1. film of Sc₃InN(100) on calcium sulfide (100): r2SCAN+rVV10 with HSE06 band edges (remark: this method failed a lab check: a barrier's change between two metals on one substrate) electron Schottky barrier 0.16 eV, hole Schottky barrier 3.23 eV
2. film of hafnium ditelluride (0001) on Fe₃Al₂Si₃(001): r2SCAN+rVV10 with HSE06 band edges (remark: this method failed a lab check: a barrier's change between two metals on one substrate) electron Schottky barrier 0.86 eV, hole Schottky barrier 0.14 eV
3. VNi₂Ga/zinc selenide (001) metal-semiconductor junction: r2SCAN interface energy per unit area 0.62 J/m^2
4. MgIn on GaN(10-10): r2SCAN interface energy per unit area 0.67 J/m^2
5. trimolybdenum silicide/aluminum nitride (101̄0) metal-semiconductor junction: r2SCAN interface energy per unit area 2.35 J/m^2
6. InₓAl₁₋ₓAs (x = 0.5625)/AlAs₁₋ₓSbₓ (x = 0.3125) interface on GaAs₀.₅Sb₀.₅(001): HSE06+SOC conduction band discontinuity ΔE_c (positive if higher in AlAs₀.₆₈₇₅Sb₀.₃₁₂₅) 0.356 eV, valence band discontinuity ΔE_v (positive if higher in In₀.₅₆₂₅Al₀.₄₃₇₅As) -0.122 eV, calculated bandgap of In₀.₅₆₂₅Al₀.₄₃₇₅As 1.295 eV, calculated bandgap of AlAs₀.₆₈₇₅Sb₀.₃₁₂₅ 1.529 eV
7. H as an interstitial at the interface of CoSi2(111) on Si(111), type A, 1.95×10¹⁴ per cm²: HSE06 (remark: the contact is strongly strained; an idealized interface; the same calculation in r2SCAN failed its lab check) relative energy of an interstitial in bulk silicon (main interface site as zero) 1.02 eV, energy of an interstitial at the interface relative to the main interface site 0.00 eV, interstitial energy in the CoSi₂ interior with respect to the main interface site -0.02 eV
8. crystalline MoTaN₂ electrode on amorphous hafnium silicate, interfacial oxygen 7 nm⁻²: r2SCAN with HSE06 band edges (remark: a learned potential made the glass; doubtful) hole Schottky barrier 3.306 eV
9. MgAu on AlN(0001): r2SCAN with HSE06 band edges (remark: this method failed its lab check) electron Schottky barrier 2.39 eV, hole Schottky barrier 3.22 eV
10. Cu in W at 450 K: r2SCAN grain-boundary segregation free energy ΔG_seg -1.254 eV, solute segregation energy at the strongest trapping site -1.633 eV, solute misfit volume -3.034 Å³
11. gadolinium monosilicide/silicon(110) metal-semiconductor junction, with Au segregation: r2SCAN interface energy per unit area 0.69 J/m^2
12. pentaniobium trisilicide/In₂AsP(001) metal-semiconductor junction: r2SCAN with HSE06 band edges (remark: this method failed its lab check) electron Schottky barrier -0.11 eV, hole Schottky barrier 0.86 eV
13. Cs₂HgO₂(110) on a Bi₂GeO₅(100) substrate: r2SCAN+rVV10 with HSE06 band edges valence band discontinuity ΔE_v (positive if higher in Cs₂HgO₂) 0.50 eV
14. Fm-3m CoSi2(110) on Pnma CaMnO3(001): r2SCAN+rVV10 with HSE06 band edges (remark: this method failed a lab check: a barrier's change between two metals on one substrate) electron Schottky barrier -0.31 eV, hole Schottky barrier 2.22 eV
15. Pm-3m TiRu(110) on I-42d CuAlTe2(110): r2SCAN+rVV10 with HSE06 band edges (remark: this method failed a lab check: a barrier's change between two metals on one substrate) electron Schottky barrier 1.13 eV, hole Schottky barrier 0.98 eV
16. Cr3Si on AlGaSb2(001): r2SCAN with HSE06 band edges (remark: this method failed a lab check: a barrier's change between two contacts on one III–V crystal; this method failed a lab check: a barrier's change between two nitrides or other such compounds on Si or Ge) electron Schottky barrier 0.11 eV, hole Schottky barrier 0.74 eV
17. In0.125Al0.875As0.8125P0.1875/AlAs0.375P0.625 on GaAs(001): HSE06+SOC conduction band discontinuity ΔE_c (positive if higher in AlAs₀.₃₇₅P₀.₆₂₅) -0.270 eV, valence band discontinuity ΔE_v (positive if higher in In₀.₁₂₅Al₀.₈₇₅As₀.₈₁₂₅P₀.₁₈₇₅) 0.240 eV, calculated bandgap of In₀.₁₂₅Al₀.₈₇₅As₀.₈₁₂₅P₀.₁₈₇₅ 1.926 eV, calculated bandgap of AlAs₀.₃₇₅P₀.₆₂₅ 1.895 eV
18. titanium trialuminide/AlGaN₂(101̄0) metal-semiconductor junction: r2SCAN interface energy per unit area 0.77 J/m^2
19. ZrCoBi(100) on a lead zirconate (001) substrate: r2SCAN+rVV10 with HSE06 band edges valence band discontinuity ΔE_v (positive if higher in ZrCoBi) 1.97 eV, conduction band discontinuity ΔE_c (positive if higher in ZrCoBi) -0.27 eV
20. molybdenum disilicide/AlGaN₂(0001) metal-semiconductor junction: r2SCAN with HSE06 band edges (remark: this method failed its lab check) electron Schottky barrier 1.96 eV, hole Schottky barrier 2.22 eV
21. Hf₅Sn₃/silicon(100) metal-semiconductor junction: r2SCAN with HSE06 band edges (remark: this method failed its lab check) electron Schottky barrier 0.29 eV, hole Schottky barrier 0.82 eV
22. monolayer GaSe on Td-WTe2: r2SCAN+rVV10 with HSE06 band edges (remark: this method failed a lab check: a barrier's change between two contacts, against spectra) electron Schottky barrier 1.11 eV, hole Schottky barrier 1.878 eV
23. interface between amorphous MgₓSr₁₋ₓO (x = 0.9) and gallium nitride: dielectric-dependent PBE0 (remark: a learned potential made the glass) calculated gate dielectric bandgap 5.473 eV
24. tellurium dioxide (100)/yttrium nitride (100) interface: r2SCAN+rVV10 W_sep 0.93 J/m^2, minimum atom–atom distance between film and substrate 2.03 Å, interface dipole (ID) 0.80 eV